DFT results

1. low-density amorphous InGaZnO$_{4}$ (5.53 g/cm³), Ga atom (bonded to 4 O; to 5 O without the defect; 3.81 Å from the defect) at an O vacancy holding one H (charge -1; as H on metal; the missing O was bonded to 1 In and 2 Ga; nearest metals Ga at 1.6 Å, In at 2.3 Å, Ga at 2.6 Å, Zn at 3.5 Å and Ga at 3.5 Å): r2SCAN (remark: not checked against measurements; a learned potential made the glass; metals trap two of the electrons, and in HSE06 such forms are almost never as stable as charge +1; includes a lasting rearrangement of the glass; without the cell's charged background, about 0.2 eV higher per unit of positive charge; with the core hole its sign may differ) initial-state ΔBE(Ga 1s) vs. the Ga mean in the defect-free film 0.00 eV, initial-state gallium 1s core-electron binding energy minus that of the same atom without the defect -0.43 eV